Calculated properties

* brizziite (sodium antimonate): r²SCAN heat of formation -1.79 eV atom⁻¹